r2SCAN meta-GGA gives the Pb_Cd defect in cubic caesium cadmium chloride (space group No. 221) (sublattice concentration 1/8) a lattice parameter along the a axis of 5.311 Å, an average distance from the dopant site to its 6 nearest neighbors of 2.787 Å and a ΔV_atom/V_atom of 3.080 %.
r2SCAN meta-GGA predicts that the V_Cu[0] defect (next to 2 Cu and 10 Ni) in Ni8Cu3 (space group No. 12) (simulation box of 33 atoms) has a density of states within about 0.4 eV of the Fermi energy of 1.081 states/eV per atom, a spin polarization near the Fermi level of -70.55 %, a net magnetic moment of the simulation cell (spin only) of 15.84 μB and a largest local magnetic moment (spin contribution) of 0.831 μB.
r2SCAN+rVV10 gives the P_S defect (site 2 of 2) in ordered CuBS1.5Se0.5 (space group No. 5) (sublattice concentration 1/12) a net magnetic moment of the simulation cell (spin only) of 0.943 μB and a largest local magnetic moment (spin contribution) of 0.151 μB.
r2SCAN+SOC predicts that the H_i[0] defect in Hf2V2C3N (space group No. 47) (simulation box of 32 atoms) has a density of states within about 0.4 eV of the Fermi energy of 0.466 states/eV per atom.
r2SCAN meta-GGA predicts that Hf2CSe (space group P63/mmc) has a formation energy from the elements of -1.34 eV per atom.
WC predicts that the (100) surface of RuB2 (space group Pmmn) (5.7 Å film) has a density of states within about 0.2 eV of the Fermi energy of 0.360 states/eV per atom.
r2SCAN+D3(BJ) gives a sheet of Sb2S3 (space group P21/c) (1 layer) a calculated band-gap energy of 2.24 eV. When bulk Sb2S3 (orthorhombic, Pnma) is measured, the band gap is 1.72 eV (298 K, direct).
PBEsol+DMFT gives the V_Ti[0] defect in TiIrSi (space group No. 157) (simulation box of 27 atoms) a largest paramagnetic-state d-shell local moment at long times of 0.126 μB and a highest instantaneous on-site magnetic moment of the d electrons of 1.585 μB.